Computed values

Calculations on a 2D form of SnPS3 in R-3, rhombohedral (2-layer-thick film) with rev-vdW-DF2 yield an energy of cleavage of 0.26 J/m^2.
Calculations on an Y_Sr center in strontium palladium antimonide SrPd6Sb4 in P-6m2, hexagonal (1 out of 6) with PBEsol yield a substitution energy E_sub of -0.05 eV.
With r²SCAN+D3(BJ), we obtain for a Ge_In center in Nb-Ir-In compound Nb2Ir2In in P4/mbm, tetragonal (1 out of 6) a substitution energy E_sub of 0.65 eV.
Calculations on the (1 1 0) facet of cesium potassium nickel fluoride Cs2KNiF6 in Fm-3m, cubic (9.4 Å thin film) with PBEsol (remark: doubtful: the cell isn't fully relaxed) yield a surface formation energy of 0.32 J/m^2.
With DD-RSH-CAM, we obtain for a neutral Ir vacancy (site 2 of 2) in Sc3IrO6 in R-3 (40-atom cell) a calculated energy gap between occupied and unoccupied states of 2.817 eV, a cell spin magnetic moment of 1 μB and a highest spin magnetic moment among all atomic sites of 0.810 μB.
With r2SCAN, we obtain for Ti substituting for Si in Co3Si in P63/mmc (1 in 6) an electronic DOS in a window of about ±0.4 eV centered on the Fermi energy of 1.071 states/eV per atom.
With MVS, we obtain for the (11-20) facet of Ti-Pt-Al compound TiPt2Al4 in R-3m, rhombohedral (10.7 Å thin film) an electronic DOS in a window of about ±0.2 eV centered on the Fermi energy of 0.395 states/eV per atom, a spin polarization around the Fermi energy of 7.48 % and a highest spin magnetic moment among all atomic sites of 0.629 μB.
With HISS+SOC, we obtain for the (1 0 0) facet of barium magnesium sulfide BaMgS2 in Pnma, orthorhombic (7.1 Å thin film) a calculated minimum direct energy gap of 2.919 eV.
Calculations on W2MoGe3Si3 in I4mm, tetragonal with r2SCAN (remark: without LO-TO splitting) yield a highest Γ-point phonon frequency of 410 cm^-1.
Calculations on VAl2Cl8 in C2/c with r²SCAN+D3(BJ) yield a cell length a of 16.90 Å, a cell parameter along the b axis of 7.553 Å and a cell parameter along the c axis of 11.62 Å.
With HSE06, we obtain for CsCl-type PdCu an electronic DOS in a window of about ±0.4 eV centered on the Fermi energy of 0.419 states/eV per atom.
With HSE06, we obtain for a S_O center (site 2 of 2) in 6H-BaRuO3 (1 out of 18) (remark: doubtful: it includes the strain energy of another functional's geometry) a substitution energy E_sub of 2.98 eV.